Within GGA-PBEsol, Li2ZnSi [F-43m, #216] is found to have a GH of 54.88 GPa, an aggregate Young's modulus Y (VRH) of 126.9 GPa, an elastic stiffness coefficient c11 of 104.6 GPa, an elastic stiffness coefficient c12 of 40.02 GPa and an elastic stiffness coefficient c44 of 78.24 GPa.
Within PET-OMAD-S (machine-learned potential), In3P2As [Pmn21] is found to have an elastic-constant Debye temperature TD of 268.4 K.
Within HISS+SOC, Ti6ZnSb2 [P-62m, #189] is found to have a volume of 18 Å³ per atom.
Within GGA-PBEsol, Na2Li2Ca4SbAsP2 [Pm] is found to have a mean clamped-ion dielectric constant of 6.592 and a mean long-wavelength refractive index of 2.568.
LuBiO4 [C2/c, #15] was studied in HSE (remark: without LO-TO splitting), where its highest Γ-point phonon frequency equals 669 cm⁻¹.
D022 vanadium trialuminide (sheared by +6.75% between the [100] and [001] axes) was studied in PET-OMat-S (machine-learned potential), where its ΔE vs. the undeformed cell equals 20.16 meV per atom and its σ_shear equals 6.567 GPa.
TaMoW2 [Fm-3m, #225] (at the lattice parameters of TaNbW2) was studied in r²SCAN (remark: doubtful), where its mean magnitude of the group velocity on the Fermi surface equals 8.039 10⁵ m/s.
Within r2SCAN+SOC, Nb6VZn [I4/mmm, #139] is found to have a calculated band gap of 0.0 eV.
HfVW [P3m1, #156] (at the lattice parameters of TiVW) was studied in GGA-PBEsol, where its calculated band gap equals 0.0 eV.
Within GGA-PBEsol, TiNb2Pt [P4_2/mmc, #131] is found to have a volume of 16 Å³ per atom.
IrPtAl2 [Cmme, #67] was studied in GGA-PBEsol (remark: without LO-TO splitting), where its highest Γ-point phonon frequency equals 421 cm⁻¹.
Within r2SCAN+D4, BaCdCO3F2 [P6_3/m, #176] is found to have a lowest q = 0 optical phonon frequency ν_opt (minus sign if imaginary) of 65.55 cm⁻¹, a mean clamped-ion dielectric constant of 2.874, a mean long-wavelength refractive index of 1.695 and an extraordinary minus ordinary refractive index of -0.109.